formula & symmetry & case & method & result \\
\hline
zinc-blende MgSe & F-43m & +2.4% biaxial strain in the (111) plane, other dimensions held & r²SCAN & average nearest-neighbor distance ⟨d_NN⟩ 2.599 Å; distance from magnesium to the closest atom in its first coordination shell 2.599 Å; longest center-to-vertex distance in the Mg coordination polyhedron 2.618 Å \\
AlGaB2N4 & R3m & +1% biaxial strain parallel to (0001), zero out-of-plane strain & r²SCAN & average nearest-neighbor distance ⟨d_NN⟩ 1.669 Å; distance from gallium to the closest atom in its first coordination shell 1.870 Å; longest center-to-vertex distance in the Ga coordination polyhedron 1.938 Å \\